{"formula": "a-InGaZnO4 (cooling rate 270 K/ps)", "case": "In atom (bonded to 5 O; 3.35 Å from the defect) at an O vacancy (charge 0; the missing O was bonded to 2 Ga and 1 Zn; nearest metals Zn at 1.6 Å, Ga at 1.8 Å, Ga at 1.8 Å, Zn at 3.2 Å and In at 3.4 Å)", "xc": "LAK on r2SCAN geometries", "remark": "such values missed their lab check, which had only other elements; a learned potential made the glass", "¹¹⁵In nuclear quadrupole coupling constant (C_Q) [MHz]": 185}
{"formula": "gas-phase dissociative electron attachment e⁻ + GeHMeCl → GeHCl + CH3⁻", "xc": "CCSD(T)//ωB97X-D3(BJ)", "remark": "not checked against measurements", "thermochemical onset at 0 K [eV]": 1.70}
{"formula": "breaking of the Si–O bond by an aqueous F⁻ ion in a SiF3-OSi(NH2)3 cluster representing silicon oxynitride", "case": "3 extra explicit H2O, [etchant] = 1 M, associative pathway", "xc": "ωB97M-V/C-PCM//B3LYP-D4", "remark": "this method missed its lab check", "Gibbs free energy of association of the separated reactants into the reactant complex at 25 °C [kJ/mol]": 39.8, "relative free energy ΔG of the adduct IM1 at 25 °C (separated reactants taken as zero) [kJ/mol]": -21.4, "ΔG of TS2 vs. separated reactants (Si–O formation, 25 °C) [kJ/mol]": -1.1, "ΔG of the second intermediate vs. separated reactants (adduct, 25 °C) [kJ/mol]": -17.8, "ΔG(TS3, H transfer) vs. separated reactants at 25 °C [kJ/mol]": -11.9, "relative free energy ΔG of the adduct INT3 at 25 °C with the separated reactants as reference [kJ/mol]": -31.8}
{"formula": "P42/nmc tetragonal Hf0.5Zr0.5O2 containing 12.5% lanthanum and 12.5% tantalum on the metal sites", "case": "fully relaxed, single Hf12Zr12La4Ta4O64 SQS", "xc": "DFT-PBEsol", "remark": "not checked against measurements; the tetragonal cell is distorted, and is tetragonal only on average", "shortest pseudocubic lattice parameter [angstrom]": 5.149, "pseudocubic lattice parameter bpc, with apc ≤ bpc ≤ cpc [angstrom]": 5.164, "longest cell edge in the pseudocubic setting [angstrom]": 5.192}
{"formula": "the gas-phase dissociative electron attachment e⁻ + WPhF5 → WF5⁻ + Ph", "xc": "r2SCAN-D4//ωB97X-D3(BJ)", "remark": "not checked against measurements", "thermochemical onset at 0 K [eV]": 0.51}
{"formula": "gaseous SeOF4", "case": "name: tetrafluorooxoselenium", "xc": "ωB97X-D3(BJ)", "Hirshfeld charge q(Se) [e]": 0.78, "Hirshfeld charge q(O) [e]": -0.29, "algebraically smallest Hirshfeld charge of an individual fluorine atom [e]": -0.15, "Hirshfeld charge of the most positive fluorine atom [e]": -0.10}
{"formula": "free pair of neutral cesium and hafnium atoms", "case": "head-on impact, CM-frame energies, lowest electronic state obtained", "xc": "scalar-relativistic r2SCAN", "remark": "not checked against measurements", "distance of closest approach at 300 eV [angstrom]": 1.008, "distance of closest approach at 1000 eV [angstrom]": 0.749, "distance of closest approach at 3000 eV [angstrom]": 0.552}
{"formula": "gas-phase reaction Si(NMe2)3(OH) → Si(NMe2)3 + OH", "xc": "PBE0-D3(BJ)", "remark": "not checked against measurements", "bond dissociation energy at 298 K (as an enthalpy) [kJ/mol]": 533.9, "reaction entropy at a temperature of 298 K and a pressure of 1 bar [J/(mol K)]": 170}